## SbMnO3 (P63/mmc, #194)
PBEsol results
formation energy: -1.4 eV/atom

## K2SeBr6 (Fm-3m, #225), biaxially strained by +1% in the (001) plane
PBEsol results
energy relative to the unstrained cell: 0.330 meV/atom
mean in-plane stress, positive in tension: 0.190 GPa